revPBE+D3(BJ) predicts that a neutral Li vacancy in LiBiCl2Br2 (space group Cmmm) (24-atom cell, from the pure elements) (remark: doubtful) has a formation energy of 4.33 eV.
PBEsol predicts that a neutral Nb-on-W antisite in NbWSi4 (space group Cmmm) (36-atom cell, from the pure elements) has a formation energy of -0.30 eV.
PBE predicts that a neutral Cd-on-Te antisite (next to 1 Cd and 3 Zn) in CdZn2Te3 (space group P3m1) (24-atom cell, from the pure elements) has a formation energy of 2.80 eV.
LDA gives a neutral vacant N site (Va$_{N}$) (next to 3 Hf and 3 Zr) in Zr$_4$HfCN$_4$ (space group C2/m) (30-atom supercell, referenced to the pure elements) a formation energy of 3.95 eV.
WC predicts that a neutral N vacancy (next to 3 Ta and 3 W) in TaW2N3 (space group P-6m2) (24-atom cell, from the pure elements) (remark: doubtful: it includes the strain energy of another functional's geometry) has a formation energy of 2.49 eV.
MACE-MPA-0 (machine-learned potential) gives a neutral vacant N site (Va$_{N}$) (next to 1 B) in AlBN$_2$ (space group P3m1) (biaxially strained by -1% in the (0001) plane, supercell of 36 atoms, pure-element chemical potentials) a formation energy of 3.90 eV.
PBEsol predicts that a neutral In-on-P antisite in Al3InP4 (space group P-43m) (32-atom cell, from the pure elements) has a formation energy of 3.86 eV.
PBEsol gives neutral interstitial N (N$_{i}$) in ordered Hf$_{0.6}$Zr$_{0.4}$N (space group C2/m) (30-atom supercell, referenced to the pure elements) (remark: doubtful: it relaxed to a cell whose proportions differ from the given one's by over 8%) a formation energy of 2.84 eV.